{"compound": "SnZn5Se5Te", "space_group": "P3m1", "method": "optB88-vdW", "near-Fermi-level density of states (DOS, window half-width ≈ 0.4 eV) [states/eV per atom]": 0.196}
{"compound": "WMo2CrC4", "space_group": "Cm", "method": "DFT-PBEsol", "near-Fermi-level density of states (DOS, window half-width ≈ 0.4 eV) [states/eV per atom]": 0.254, "energy measured from that of the Pmm2 ordering with an unlike-pair fraction of 44% [meV atom⁻¹]": 2.915}
{"compound": "FeCo2Ni9", "space_group": "P4/mmm", "system": "pressurized to 4 GPa", "method": "HSEsol", "near-Fermi-level density of states (DOS, window half-width ≈ 0.4 eV) [states/eV per atom]": 0.288, "degree of spin polarisation around E_F [%]": -24.48, "maximum site-projected spin moment [μ_B]": 3.432}
{"compound": "Ni2Al", "space_group": "Pnma", "system": "lattice parameters set to Pd2Al values", "method": "DFT (r2SCAN)", "near-Fermi-level density of states (DOS, window half-width ≈ 0.4 eV) [states/eV per atom]": 0.837}
{"compound": "Hf5Al3", "space_group": "I4/mcm", "method": "DFT (LDA)", "near-Fermi-level density of states (DOS, window half-width ≈ 0.4 eV) [states/eV per atom]": 1.022}
{"compound": "BaSr3Au4Pb4", "space_group": "C2/m", "method": "DFT-PBEsol", "near-Fermi-level density of states (DOS, window half-width ≈ 0.4 eV) [states/eV per atom]": 0.474}
{"compound": "Nb2SSeTe2", "space_group": "P3m1", "system": "(0001) in-plane biaxial strain of -0.5%", "method": "DFT (r2SCAN)", "near-Fermi-level density of states (DOS, window half-width ≈ 0.4 eV) [states/eV per atom]": 0.731}
{"compound": "Ag3Mn3VS8", "space_group": "R-3m", "method": "DFT-PBEsol", "near-Fermi-level density of states (DOS, window half-width ≈ 0.4 eV) [states/eV per atom]": 0.567, "degree of spin polarisation around E_F [%]": 16.02, "maximum site-projected spin moment [μ_B]": 3.131}
{"compound": "CsUZrTe5", "space_group": "Pmma", "system": "strained +1.5% in shear between [001] and [010]", "method": "DFT (r2SCAN)", "near-Fermi-level density of states (DOS, window half-width ≈ 0.4 eV) [states/eV per atom]": 0.527, "degree of spin polarisation around E_F [%]": 49.60, "maximum site-projected spin moment [μ_B]": 2.281, "strain-induced change in total energy [meV atom⁻¹]": 0.166, "shear stress σ_s [GPa]": 0.100}
{"compound": "Ti2CrCN2", "space_group": "Fmm2", "system": "pressurized to 4 GPa", "method": "DFT (r2SCAN)", "near-Fermi-level density of states (DOS, window half-width ≈ 0.4 eV) [states/eV per atom]": 0.269, "maximum site-projected spin moment [μ_B]": 2.262}
{"compound": "SrCaSe4", "space_group": "C2/m", "method": "BEEF-vdW", "near-Fermi-level density of states (DOS, window half-width ≈ 0.4 eV) [states/eV per atom]": 0.356}
{"compound": "Au3NbTe4", "space_group": "Imm2", "method": "MVS", "near-Fermi-level density of states (DOS, window half-width ≈ 0.4 eV) [states/eV per atom]": 0.327}